Calculated properties

According to r²SCAN, monoclinic AlTaO4 (aluminum tantalate) in #14 has a mean distance from the Al site to its 8 nearest neighbours of 2.204 Å.